| compound | symmetry | method | formation energy [eV per atom] | measured |
|---|---|---|---|---|
| AlB2-type TiB2 | P6/mmm | revTPSS | -1.1 | formation enthalpy = -71 kcal/mol (C32, hexagonal) |
| orthorhombic CuLi2I3 | Cmc2_1 | DFT (r2SCAN) | -1.0 | - |
| BaLa47Ni15C | Cm | DFT (r2SCAN) | -0.1 | - |
| orthorhombic Sn14Ni16Zr15Sb2 | Fmm2 | DFT (r2SCAN) | -0.7 | - |
| orthorhombic Pt8K2P | Amm2 | DFT (r2SCAN) | -0.3 | - |
| hexagonal tantalum disulphide (TaS2) | P-62c | r2SCAN+rVV10 | -1.2 | TaS2 (phase not stated): formation enthalpy = -84.6 kcal/mol, or -1.22 eV/atom (298 K) |
| monoclinic Ta3Zr6Li2C6O6 | C2/m | DFT (r2SCAN) | -1.9 | - |
| monoclinic IrGa14Bi8TlO36 | P2 | r2SCANh | -1.7 | - |
| triclinic ordered BeSiSb0.25As1.75 | P1 | DFT (r2SCAN) | -0.2 | - |
| trigonal CdBaO2 | P3_221 | DFT (r2SCAN) | -2.0 | - |
| tetragonal Pt15OsCo16 | P4/mmm | DFT (r2SCAN) | -0.1 | - |
| tetragonal Cd4OTe3 | I-42m | r2SCAN+rVV10 | -0.6 | - |
| Bi4Ge5BO17F | P1 | r2SCANh | -1.8 | - |
| monoclinic ordered Hf0.5Ti2.5N2 | C2/m | DFT (r2SCAN) | -1.6 | - |
| sulvanite (VCu3S4) | - | r2SCANh | -0.8 | - |
| KLa2GdO4I2 | P4/mmm | r2SCAN+rVV10 | -3.1 | - |